DFT results

With r2SCAN+rVV10, we obtain for NpHTeI [R3m, #160] a mean Bader basin volume (Np) of 20.0 Å³, a mean Bader basin volume (H) of 7.0 Å³, a mean Bader basin volume (Te) of 39.2 Å³ and a mean Bader basin volume (I) of 39.0 Å³.
Calculations on SrYAu$_2$Ga$_4$ [Amm2, #38] with r²SCAN yield a colour CIELAB (L*) of 80, a colour CIELAB (a*) of 0.00, a colour CIELAB (b*) of -1 and a colour CIELAB (C*) of 1.
With r2SCAN+rVV10, we obtain for ordered La$_2$BiSb$_{0.5}$As$_{0.5}$ [P2/m, #10] a states at the Fermi level per eV per atom of its element (As 4s) of 0.00 and a states at the Fermi level per eV per atom of its element (As 4p) of 0.039.
With r²SCAN, we obtain for TbHS [P-6m2] a field gradient Vzz (H) of -0.55 ×10²¹ V/m², a field gradient's asymmetry (H) of 0.00, a quadrupole coupling size (H) of 0.038 MHz, a highest NQR line (H) of 0.029 MHz, a field gradient Vzz (S) of 1.56 ×10²¹ V/m² and a field gradient's asymmetry (S) of 0.00.
Calculations on AmO$_2$(IO$_3$)$_2$ [P2$_1$/c, #14] with r2SCAN+rVV10 yield a mean Bader charge (Am) of 2.65 e, a mean Bader charge (I) of 2.74 e and a mean Bader charge (O) of -1.02 e.
With r2SCAN+rVV10, we obtain for Ba2SeS [I41/amd] a mean electron effective mass of 0.43 electron masses.
With r2SCAN+rVV10, we obtain for Ag2HgSiTe4 [I-42m] an electron density of states mass of 0.052 m_e, an effective density of conduction states at 300 K of 3e+17 per cm³, a distance to the next conduction band of 1.56 eV, a hole mass of 0.48 m_e, a hole density of states mass of 1.0 m_e and an effective density of valence states at 300 K of 2.5e+19 per cm³.
Calculations on C$_{12}$H$_{20}$N$_2$O$_2$ [C2/c, #15] with r2SCAN+rVV10 yield a formation energy of -0.1 eV per atom.